Calculated properties

Q: What does transition-state theory on HSE06-D3(BJ)//r²SCAN+rVV10 with a ωB97M-V cluster correction give for the etch step (*Ge)Ge(OH)3 + H2O(g) → *GeH + Ge(OH)4(g) (H2O breaking the last Ge-Ge back bond; once the site has reacted with 2 H2O) on (2×1) Ge(100) with one hydrogen atom chemisorbed on each atom of the surface dimers (1.28 nm² slab model) (remark: r2SCAN+rVV10 missed its lab check on barriers)?
A: The log base 10 of the number of barrier crossings per second per open site from the gas at 25 °C and 1 Torr is -20.8, the log base 10 of the number of barrier crossings per second per open site from the gas at 250 °C and 1 Torr is -11.1, the log base 10 of the number of barrier crossings per second per open site from the gas at 600 °C and 1 Torr is -5.8, the log₁₀[k(25 °C)/s⁻¹] for reaction from the adsorbed complex is -17.0, the log₁₀[k(250 °C)/s⁻¹] for reaction from the adsorbed complex is -4.7 and the log₁₀[k(600 °C)/s⁻¹] for reaction from the adsorbed complex is 1.8.

Task: estimate the transition-state theory on RPBE//r²SCAN+rVV10 result for the ligand transfer F* + GaCl3 → Cl* + GaFCl2, which hands Cl to a top Si atom (originally bonded to 3 O and 1 F) on amorphous SiO2 with 4.1 F per nm² (1.45 nm² cell) (remark: r2SCAN+rVV10 missed its lab check on barriers; one patch of a glass that a learned potential made; the products lie above the transition state; the surface is metastable, as it has a lower form).
Answer: log10 of the rate in s⁻¹ at which a free site reacts over the barrier with the gas at 1 Torr, 150 °C -16.4, log10 of the rate in s⁻¹ at which a free site reacts over the barrier with the gas at 1 Torr, 250 °C -13.1 and log10 of the rate in s⁻¹ at which a free site reacts over the barrier with the gas at 1 Torr, 350 °C -10.9